First-principles data

| compound | system | functional | remark | result |
|---|---|---|---|---|
| bare (001) surface of C54-TiSi₂ | C atom (bonded to 2 H, C and Al, and to Ti of the surface) of intact adsorbed AlEt3, adsorbed at an areal density of 0.64/nm² | r²SCAN ΔSCF on r²SCAN+rVV10 geometries | its lab check passed, but had no case like this; the thin slab distorts; the surface is metastable, as it has a lower form | core-level C 1s binding energy (from the Fermi level, calibrated to one measured line) 284.07 eV |
| gaseous bis(tert-butyl)tellurium (Te(tBu)2) | C atom (bonded to 3 H and C; one of 6 alike), in the isolated-molecule limit | HSE06 ΔSCF on r²SCAN+rVV10 geometries | its lab check passed, but lacked some of these elements | core-level C 1s binding energy (from the vacuum level, calibrated to one measured line) 290.33 eV; core-level C 1s binding-energy shift (relative to C bonded to 4 H in gaseous CH4) -0.51 eV |
| OH-terminated α-cristobalite SiO₂(101) bearing 4.9 single Si–OH groups per square nanometer | C atom (bonded to H, 2 C and Sc; C-C 1.41 Å, C-Sc 2.49 Å; one of 10 alike) of intact adsorbed ScCp3, adsorbed at an areal density of 0.61/nm² | PBEsol ΔSCF on r²SCAN+rVV10 geometries | its lab check passed, but had no case like this; partly dissociated, with a bond stretched by over 18% | core-level C 1s binding energy (from the vacuum level of the adsorbate-free surface, calibrated to one measured line) 289.39 eV |
| pristine TiN(100) | C atom (bonded to 3 C) of intact adsorbed Pt(MeCp)Me3, adsorbed at an areal density of 0.86/nm² | r²SCAN ΔSCF on r²SCAN+rVV10 geometries | its lab check passed, but had no case like this; partly dissociated, with a bond stretched by over 18% | core-level C 1s binding energy (from the Fermi level, calibrated to one measured line) 284.82 eV |
| clean Ru(0001) | C atom (bonded to 2 H and 2 C; one of 2 alike) of intact adsorbed butanal, adsorbed at an areal density of 0.99/nm² | RPBE ΔSCF on r²SCAN+rVV10 geometries | its lab check passed, but had no case like this | core-level C 1s binding energy (from the Fermi level, calibrated to one measured line) 284.72 eV |
| clean Mo(110) | C atom (bonded to H and 2 C, and to Mo of the surface; one of 2 alike) of intact adsorbed HfCp2Me2, adsorbed at an areal density of 0.89/nm² | PBEsol ΔSCF on r²SCAN+rVV10 geometries | its lab check passed, but had no case like this; partly dissociated, with a bond stretched by over 18%; at best metastable, as a reacted form is lower | core-level C 1s binding energy (from the Fermi level, calibrated to one measured line) 284.16 eV |
| (111) surface of iridium with 25% of its fcc hollows occupied by oxygen in a 2×2 superstructure | C atom (in C3H9Si; bonded to 3 H and Si; one of 3 alike) of reacted SiHMe3 (split into C3H9Si (on O) and H (on O)), adsorbed at an areal density of 0.98/nm² | PBEsol ΔSCF on r²SCAN+rVV10 geometries | its lab check passed, but had no case like this; other products may be lower | core-level C 1s binding energy (from the Fermi level, calibrated to one measured line) 283.52 eV |
| hydroxyl-covered anatase TiO₂(001) with a terminal OH density of 4.7 × 10¹⁴ cm⁻² | C atom (bonded to 3 H and C; 2.2 Å above the adsorbate-free surface's top heavy atom) of intact adsorbed iPrOH, adsorbed at an areal density of 0.78/nm² | r²SCAN ΔSCF on r²SCAN+rVV10 geometries | the real surface's full reconstruction is left out | core-level C 1s binding energy (from the vacuum level of the adsorbate-free surface, calibrated to one measured line) 290.29 eV |
| clean m-ZrO₂(1̄11) | C atom (bonded to H, 2 C and Ru; one of 7 alike) of intact adsorbed Ru(EtCp)2, adsorbed at an areal density of 0.75/nm² | PBEsol ΔSCF on r²SCAN+rVV10 geometries | its lab check passed, but had no case like this | core-level C 1s binding energy (from the vacuum level of the adsorbate-free surface, calibrated to one measured line) 290.06 eV |
| β-Si3N4(0001) with 6.0 NH2 and 6.0 NH per nm² | C atom (in C7H13N2Zr; bonded to H, 2 C and Zr; one of 5 alike) of the adsorbed product of the step N-Zr(C5H5)(NMe2)2* + NH3 → N-Zr(C5H5)(NH2)(NMe2)* + HNMe2 (earlier: ZrCp(NMe2)3 binds at N-H and loses NMe2 as HNMe2), coverage 0.67 per nm² | PBEsol ΔSCF on r²SCAN+rVV10 geometries | its lab check passed, but had no case like this; the product may have lower forms | core-level C 1s binding energy (from the vacuum level of the adsorbate-free surface, calibrated to one measured line) 288.94 eV |
| clean m-HfO₂(1̄11) | C atom (bonded to 2 H, N and C; one of 3 alike) of intact adsorbed Hf(NEtMe)4, adsorbed at an areal density of 0.76/nm² | r²SCAN ΔSCF on r²SCAN+rVV10 geometries | its lab check passed, but had no case like this | core-level C 1s binding energy (from the vacuum level of the adsorbate-free surface, calibrated to one measured line) 290.50 eV |
| amorphous Al₂O₃ with a surface fluorine density of 7.2 nm⁻² | C atom (bonded to O and Co; C-O 1.18 Å, C-Co 1.67 Å) of intact adsorbed CoCp(CO)2, adsorbed at an areal density of 0.90/nm² | HSE06 ΔSCF on r²SCAN+rVV10 geometries | its lab check passed, but had no case like this; one small patch, and a learned potential made the glass; the surface is metastable, as it has a lower form; a bond of the surface opens | core-level C 1s binding energy (from the vacuum level of the adsorbate-free surface, calibrated to one measured line) 293.81 eV |